First-principles data

HSE03 run on Pb3SnTi2O9 (P4mm), -1.5% equibiaxial strain in (001) finished: computed electronic band gap = 2.67 eV
HSE06@PBE run on corundum-type gallium sesquioxide, +1% [0001] uniaxial strain finished: computed electronic band gap = 4.36 eV [lab value: unstrained Ga2O3 (α, corundum, R-3c): band gap 5.1 eV]
DFT (PBEsol) run on Zr2VRu3Si3 (Amm2), uniaxial [100] strain of -4.5%, laterally clamped finished: computed electronic band gap = 0.00 eV
PW91 run on Li2Zn3Te4 (P-43m), +1.6% equibiaxial strain in (111) finished: computed electronic band gap = 1.25 eV
HSE06 hybrid DFT run on Tl2ClI (Amm2), -4.5% [100] uniaxial strain finished: computed electronic band gap = 2.25 eV
r²SCAN+D4 run on LaCuO3 (Pm-3m), started as P4/mmm finished: computed electronic band gap = 0.00 eV
r²SCAN+D3(BJ) run on Tl4Ga4SSe7 (Pm) finished: computed electronic band gap = 0.25 eV
PW91 run on BaSrMgReO6 (F-43m) finished: computed electronic band gap = 0.00 eV
DFT (PBE) run on HfTiBN (R3m) finished: computed electronic band gap = 0.00 eV
HSE03 run on ScAlO3 (scandium orthoaluminate) (Cm) finished: computed electronic band gap = 4.61 eV
HSE06@PBE run on SnBr4 (P-43m) finished: computed electronic band gap = 3.07 eV
HSE06 hybrid DFT run on MgSiNSb (P3m1) finished: computed electronic band gap = 0.84 eV
r2SCAN meta-GGA run on 2H-zinc monosulfide, -2.4% equibiaxial strain in (11-20) finished: computed electronic band gap = 2.67 eV [lab value: unstrained ZnS (2H, P63mc): band gap 3.91 eV (2 K, gap at Gamma)]
PBE0@PBE run on PbGeZr2O6 (P4/mmm) finished: computed electronic band gap = 3.80 eV
PBE0@PBE run on cubic tungstia, +1% equibiaxial strain in (001), other strain components zero finished: computed electronic band gap = 2.73 eV [lab value: WO3 (P21/c): band gap 2.7 eV (n-type)]
optB88-vdW run on Ta4VC5 (R-3m) finished: computed electronic band gap = 0.00 eV